Simulation summary

According to r2SCAN+rVV10, a surface O atom (bonded to H and Hf, and to Ta of the adsorbate; 0.2 Å above the adsorbate-free surface's top heavy atom) beside the adsorbed product of the step O-H* + Ta(NtBu)(NEt2)3 → O-Ta(NtBu)(NEt2)2* + HNEt2 on amorphous HfO2 with 6.7 OH groups/nm² (at a coverage of 0.84/nm²) (remark: one small patch, and a learned potential made the glass; the product may have lower forms) has an interatomic distance between bonded O and H atoms of 0.96 angstrom, an interatomic distance between bonded O and Hf atoms of 2.11 angstrom and an O–Ta(ads) bond length of 2.19 angstrom.
At the r2SCAN+rVV10 level, a surface O atom (bonded to H and 2 Zn; 0.1 Å above the adsorbate-free surface's top heavy atom) beside the adsorbed product of the step OH* + AcOH → OAc* + H2O on hydroxylated wurtzite ZnO(0001), with 5.6 bridging OH per nm² (coverage 0.92 per nm²) (remark: the slab has an unscreened polarization field; the product may have lower forms) shows an interatomic distance between bonded O and H atoms of 0.96 angstrom, a length of the shortest oxygen–zinc bond of 2.03 angstrom and a d_max(O–Zn) of 2.04 angstrom.
According to r2SCAN+rVV10, a surface O atom (bonded to H and In, and to In of the adsorbate; accepting an H bond from O, donating an H bond to O; 0.9 Å above the adsorbate-free surface's top heavy atom) beside the adsorbed product of the step O-InMe2* + O3 → O-InMe(CH2-OOOH)* (earlier: InMe3 binds at O-H and loses Me as CH4) on hydroxylated cubic bixbyite In2O3(111) (3.4 bridging OH/nm²) (at a coverage of 0.56/nm²) (remark: the product may have lower forms) has an interatomic distance between bonded O and H atoms of 0.97 angstrom, an interatomic distance between bonded O and In atoms of 2.28 angstrom, an O–In(ads) bond length of 2.16 angstrom, a H···acceptor distance of the hydrogen bond donated to O of 1.96 angstrom and a H···A hydrogen-bond length (accepted from O) of 1.51 angstrom.
At the r2SCAN+rVV10 level, a surface O atom (bonded to H and Si, and to Ga of the adsorbate; 0.1 Å above the adsorbate-free surface's top heavy atom) beside intact adsorbed GaMe2(OiPr) on α-cristobalite SiO2 (101) with silanol number αOH = 4.9 nm⁻² (single silanols) (at a coverage of 0.61/nm²) shows an interatomic distance between bonded O and H atoms of 0.97 angstrom, an interatomic distance between bonded O and Si atoms of 1.66 angstrom and an O–Ga(ads) bond length of 2.14 angstrom.
At the r2SCAN+rVV10 level, a surface O atom (bonded to H and Si, and to Hf of the adsorbate; level with the adsorbate-free surface's top heavy atom) beside intact adsorbed HfCl4 on Si0.5Ge0.5(100) with Si–OH and Ge–H on every dimer, alternating sides along the dimer row (at a coverage of 0.82/nm²) (remark: one random arrangement of the alloy) shows an interatomic distance between bonded O and H atoms of 0.97 angstrom, an interatomic distance between bonded O and Si atoms of 1.74 angstrom and an O–Hf(ads) bond length of 2.26 angstrom.
According to r2SCAN+rVV10, a surface O atom (bonded to H, and to Si of the adsorbate; donating an H bond to O; 0.6 Å above the adsorbate-free surface's top heavy atom) beside reacted SiCl2 (turned into Cl2HOSi (with OH from the slab, on Si)) on Si(100)-(2×1), with one OH and one H on each dimer, and every OH on the same side of the row (coverage 0.85 per nm²) (remark: the surface is metastable, as it has a lower form; other products may be lower) has an interatomic distance between bonded O and H atoms of 0.98 angstrom, an O–Si(ads) bond length of 1.62 angstrom and a H···acceptor distance of the hydrogen bond donated to O of 1.77 angstrom.